Ga2Al2BP5 (R3m), +0.5% biaxial strain in the (10-10) plane | PET-OMat-S+D3(BJ) (machine-learned potential) | strain energy: 0.548 meV atom⁻¹ | avg. in-plane stress (+ = tension): 0.968 GPa
Al2AsSb (P3m1), +1% biaxial strain in the (0001) plane, other dimensions held | r²SCAN+rVV10 | strain energy: 2.502 meV atom⁻¹ | avg. in-plane stress (+ = tension): 1.536 GPa
AlAsIn2Sb2 (P3m1, #156), +2% biaxial strain in the (0001) plane, other dimensions held | DFT (PBEsol) | strain energy: 8.540 meV atom⁻¹ | avg. in-plane stress (+ = tension): 2.142 GPa
rutile tin dioxide, +1.2% uniaxial strain along [001] | mBEEF | strain energy: 1.566 meV atom⁻¹ | uniaxial tensile stress (negative in compression): 4.437 GPa
InGa2BP4 (R3m), +1% biaxial strain in the (0001) plane, other dimensions held | r2SCAN meta-GGA | strain energy: 2.432 meV atom⁻¹ | avg. in-plane stress (+ = tension): 1.963 GPa
CdMg2Se2Te (Cmc21, #36), -3% uniaxial strain along [100] | r2SCAN meta-GGA | strain energy: 3.768 meV atom⁻¹ | uniaxial tensile stress (negative in compression): -1.395 GPa
HgMgSe2 (Pmc21, #26), +1.2% biaxial strain in the (001) plane | DFT (PBEsol) | strain energy: 1.881 meV atom⁻¹ | avg. in-plane stress (+ = tension): 0.909 GPa
S2TeZn3 (I-4m2, #119), +2.4% biaxial strain in the (001) plane | Stillinger-Weber (force field) | strain energy: 10.56 meV atom⁻¹ | avg. in-plane stress (+ = tension): 2.989 GPa
AlGa3N4 (P-43m, #215), +2.4% biaxial strain in the (001) plane, other dimensions held | GFN1-xTB (tight binding) | strain energy: 9.487 meV atom⁻¹ | avg. in-plane stress (+ = tension): 4.686 GPa
Br6CdLi2Sn (R3, #146), -1.5% biaxial strain in the (10-10) plane | rev-vdW-DF2 | strain energy: 1.414 meV atom⁻¹ | avg. in-plane stress (+ = tension): -0.548 GPa
altaite (lead telluride), +2.25% uniaxial strain along [110] | r²SCAN+SOC | strain energy: 2.465 meV atom⁻¹ | uniaxial tensile stress (negative in compression): 0.986 GPa
Hf3Nb5Ru4 (I4/mmm, #139), +2% uniaxial strain along [001] | DFT (PBEsol) (remark: doubtful) | strain energy: 2.793 meV atom⁻¹
Ag3RbTe2 (P-3m1, #164), +0.8% biaxial strain in the (0001) plane | r2SCAN meta-GGA | strain energy: 0.336 meV atom⁻¹ | avg. in-plane stress (+ = tension): 0.180 GPa
CNH6F (R3m, #160), +0.5% biaxial strain in the (0001) plane | rVV10 | strain energy: 0.053 meV atom⁻¹ | avg. in-plane stress (+ = tension): 0.205 GPa
double perovskite strontium aluminum tantalate, -1.2% uniaxial strain along [001] | PET-OMat-S (machine-learned potential) | strain energy: 1.306 meV atom⁻¹ | uniaxial tensile stress (negative in compression): -2.906 GPa
sphalerite (zinc sulfide), +1% uniaxial strain along [110] | PET-MAD-S 1.6 (machine-learned potential) | strain energy: 0.447 meV atom⁻¹ | uniaxial tensile stress (negative in compression): 0.826 GPa
AgCu4Li5 (Cmmm, #65), -0.75% uniaxial strain along [100] | MACE-MPA-0 (machine-learned potential) | strain energy: 0.093 meV atom⁻¹ | uniaxial tensile stress (negative in compression): -0.274 GPa
BaMgOPo (P63mc, #186), +3% biaxial strain in the (0001) plane | r²SCAN+D4 | strain energy: 13.43 meV atom⁻¹ | avg. in-plane stress (+ = tension): 2.431 GPa
AgO2Sr (P4/mmm, #123), +1.6% uniaxial strain along [001], other dimensions held | SevenNet-l3i5 (machine-learned potential) | strain energy: 1.478 meV atom⁻¹ | uniaxial tensile stress (negative in compression): 1.883 GPa
KInC2O6 (R-3), +1.6% biaxial strain in the (0001) plane | PET-MAD-S 1.6 (machine-learned potential) | strain energy: 2.348 meV atom⁻¹ | avg. in-plane stress (+ = tension): 1.779 GPa
Cs3CuRb2Sb2 (R-3m, #166), +3% shear strain between [0001] and [11-20] | r2SCAN meta-GGA | strain energy: 0.533 meV atom⁻¹ | shear stress: 0.130 GPa
rhombohedral bismuth selenide (R-3m, #166), -3% uniaxial strain along [0001] | PET-OMAD-S+D3(BJ) (machine-learned potential) | strain energy: 2.836 meV atom⁻¹ | uniaxial tensile stress (negative in compression): -0.982 GPa
Y2O2Te (I4/mmm), +1.6% uniaxial strain along [100] | SevenNet-l3i5 (machine-learned potential) | strain energy: 2.010 meV atom⁻¹ | uniaxial tensile stress (negative in compression): 2.050 GPa
Al (aluminum), -3.6% uniaxial strain along [111] | DFT (PBEsol) (remark: doubtful: the k-mesh, or the interpolation on it, may be too coarse) | strain energy: 10.20 meV atom⁻¹ | uniaxial tensile stress (negative in compression): -5.924 GPa
Cu4Ni2Sb3Sn3 (R32, #155), +2% biaxial strain in the (11-20) plane | DFT (PBEsol) (remark: doubtful) | strain energy: 6.483 meV atom⁻¹
Heusler Co2FeGe, -0.8% uniaxial strain along [111] | MACE-MPA-0 (machine-learned potential) | strain energy: 0.829 meV atom⁻¹ | uniaxial tensile stress (negative in compression): -2.851 GPa
BiCa (P63/mmc, #194), +1.6% biaxial strain in the (0001) plane, other dimensions held | r2SCAN meta-GGA (remark: doubtful) | strain energy: 4.816 meV atom⁻¹
BaCaO4Sr2 (Cmmm, #65), -2.4% biaxial strain in the (001) plane | PET-OMat-S (machine-learned potential) | strain energy: 11.48 meV atom⁻¹ | avg. in-plane stress (+ = tension): -4.374 GPa
AlIn3NSb3 (Amm2, #38), +1.5% shear strain between [010] and [001] | PET-OMAD-S (machine-learned potential) | strain energy: 0.346 meV atom⁻¹ | shear stress: 0.300 GPa
Ag2HfLiNaS4 (P-42m, #111), +2% biaxial strain in the (001) plane, other dimensions held | DFT (PBEsol) | strain energy: 5.135 meV atom⁻¹ | avg. in-plane stress (+ = tension): 1.631 GPa
Cd4SSe3 (R3m), +1% biaxial strain in the (0001) plane | Stillinger-Weber (force field) | strain energy: 1.972 meV atom⁻¹ | avg. in-plane stress (+ = tension): 1.157 GPa
HgInPTe (R3m, #160), -1.5% biaxial strain in the (10-10) plane | HSE06 hybrid DFT | strain energy: 4.155 meV atom⁻¹ | avg. in-plane stress (+ = tension): -1.495 GPa